molybdenum sulfide MoS2, 2D sheet by PBE → calculated smallest direct gap 1.703 eV
brucite (MgH2O2) by GW (G₀W₀@PBE) → calculated smallest direct gap 7.435 eV